DFT results

compound, symmetry, case, theory, remark, result
Ta3Mo5, "I4mm, No. 107", "vanadium on the Ta site (next to 8 Mo and 6 Ta), 1 in 12", optPBE-vdW, doubtful: it includes the strain energy of another functional's geometry, energy of substitution 0.2 eV
ScFeSi, "I4/mmm, No. 139", "(100) facet, 7.7 Å film", DFT-HSE06, doubtful, work function Φ 4.1 eV
Y6NiSn2, "P-62m, No. 189", "Ni(Sn) (q = 0) center, 27-atom cell, from the pure elements", GAM, doubtful: it includes the strain energy of another functional's geometry, E_form 1.5 eV
In3Ga3SSe5, -, "Zn(Ga) center (next to 1 In, 2 S and 1 Se) in a sheet, 1 in 9", PET-OMat-S (machine-learned potential), -, energy of substitution 0.2 eV
LaPdSb2, P4/nmm, "(100) surface, 8.9 Å film", DFT-r2SCAN, -, calculated energy gap 0.0 eV
Li2O, Fm-3m, "Re substituting for Li, 1 in 32", DFT (LDA), doubtful: it includes the strain energy of another functional's geometry, energy of substitution 9.5 eV
RaIrPtSe5O, "P1, No. 1", -, DFT-PBEsol, -, calculated energy gap 0.0 eV
Mg15Rh3Cu2Hg, "C2/m, No. 12", -, SOGGA, -, volume 19 A^3/atom
stannite Cu2HgSnSe4, "I-42m, No. 121", "Pt(Sn) center, 1 in 4", DFT-r2SCAN, -, "a-axis length 5.848 Å; ⟨dNN⟩ (dopant site, 4-fold coordination) 2.430 Å; relative change in volume per atom -1.851 %"
Fe13Co3, P4/mmm, -, r2SCAN+rVV10, -, electronic density of states near the Fermi level (within about 0.4 eV) 0.551 states/eV per atom; near-EF spin polarization -48.29 %; maximum atom-resolved spin moment 2.837 μ_B
Mg2LaPd, Cmcm, "(110) surface, 11.9 Å film", optB88-vdW, -, work function Φ 3.7 eV
Sn2GeSi2, "P1, No. 1", "Ga(Sn) center (site 2 of 4), 1 in 12", DFT-r2SCAN, -, calculated largest energy gap near the Fermi level 0.433 eV; calculated E_gap (HOMO-LUMO) 0.000 eV